Simulation summary

Ti2Te3 (P-31c) was studied in r²SCAN+rVV10, where its density of states within about 0.4 eV of the Fermi level equals 0.733 states/eV per atom.
GaIn₃O₆ (R3) ((101̄0) biaxial strain, ε∥ = +1.6%, ε⊥ = 0) was studied in GGA-PBEsol, where its mean distance to the nearest neighbour equals 2.070 Å, its shortest distance from In to its first shell of neighbours equals 2.127 Å and its longest distance from In to its first shell of neighbours equals 2.319 Å.